DFT results

| compound | symmetry | system | method | E_vac − E_VBM [eV] |
|---|---|---|---|---|
| PdPtF6 (palladium platinum fluoride) | R-3 | (11-20) facet, film thickness 13.2 Å | PBE | 7.93 |